Calculated properties

r2SCAN predicts that CoFe₆Mn (space group R3̄m, rhombohedral) has a calculated density of 7.78 g cm⁻³, an E_hull (compound itself excluded from the hull) of 68 meV/atom, a cohesive energy of 4.50 eV/atom and a total DOS at the Fermi energy of 0.44 per eV per atom.

PBE0 gives Ba₇YbO₁₆ (space group Cm, monoclinic) a calculated density of 5.83 g cm⁻³ and an E_hull (compound itself excluded from the hull) of 108 meV/atom.

r2SCAN gives interstitial H in ZrGe2 (space group Cmcm) (remark: sensitive to the k-mesh) a H binding energy (one added atom) of -1.07 eV.

r²SCAN+rVV10 predicts that the (211) surface of A15 Nb3Pt (space group Pm-3n) has a surface energy per unit area of 2.85 J/m2.

r²SCAN+rVV10 predicts that BiGdSr (space group I4/mmm, tetragonal) has a maximum local magnetic moment of 7.66 μB, a J_s of 0.93 T, a Fermi-level spin polarization magnitude of 39 % and an energetic preference for ferromagnetism over the lowest-lying alternative ordering of 8 meV per magnetic atom.

r2SCAN gives GaInAg₂Te₄ (space group I4̄, tetragonal) an ion-clamped dielectric constant (r²SCAN) of 9.84.

r2SCAN gives RhThSi₃ (space group I4mm, tetragonal) a modulus of rigidity of 67 GPa and a Young modulus of 172 GPa.

r2SCAN predicts that Ho2Mo2C3 (space group C2/m) has a modulus of rigidity of 109 GPa and a Young modulus of 270 GPa.

r2SCAN gives the (01-12) surface of Dy2AuZn16 (space group R3m) a surface energy per unit area of 1.27 J/m2.

r2SCAN predicts that Sc₆Se₅ (space group C2/m, monoclinic) has a magnetization M of 0.00 μ_B/atom.

DD-r²SCANH with spin-orbit coupling gives Sn₄Sr₃BaO₁₂ (space group Pm, monoclinic) a theoretical VBM–CBM gap of 4.44 eV.

the study of a defect in HSE06 (in r²SCAN's lattice) gives a substitutional Ru impurity at the Zn site (RuZn) in AlInZnO₄ (space group Cmcm, orthorhombic) a HSE06 donor ionization energy of 1.28 eV and a deepest defect level from the nearest band edge (HSE06) of 1.65 eV.

band alignment in G0W0 (on r²SCAN's bands) predicts that RbHCl₂(112) surface (space group I4/mcm, tetragonal) (remark: about 0.4 eV more on a face of like energy) has a G₀W₀ ionization energy (IE) of the lowest-energy facet of 9.05 eV and a G0W0 electron affinity of 0.36 eV.

r2SCAN gives CaAlGe2 (space group P-3m1) a calculated density of 4.00 g cm⁻³, an E_hull (compound itself excluded from the hull) of 14 meV/atom, a cohesive energy of 3.86 eV/atom and a total DOS at the Fermi energy of 0.07 per eV per atom.

r2SCAN predicts that Rh₃Ti₂Ca (space group P4/mmm, tetragonal) has a calculated density of 7.43 g cm⁻³, an E_hull (compound itself excluded from the hull) of -20 meV/atom, a cohesive energy of 5.37 eV/atom and a total DOS at the Fermi energy of 0.63 per eV per atom.

r2SCAN gives OsGe (space group P2₁3, cubic) a magnetization M of 0.00 μ_B/atom.